First-principles data

bare, step-free CrB-type LuSi(010) surface with Lu as the terminating layer (cut with its top layer 0.63 Å above the next (Si) layer, primitive surface cell) was studied in DFT-r2SCAN, where its relaxation of the top interlayer spacing (negative if it contracts) equals -25.0 %.
Within DFT-r2SCAN, Hf₀.₅Zr₀.₅O₂:Al (Pca2₁, 6.25% cation-site substitution, 1.56% of O sites vacant for charge balance) (stress-free, one quasi-random Hf15Zr15Al2O63 cell) (remark: not checked against measurements) is found to have a lattice constant a of 5.261 Å, a lattice constant b of 5.030 Å and a lattice constant c of 5.065 Å.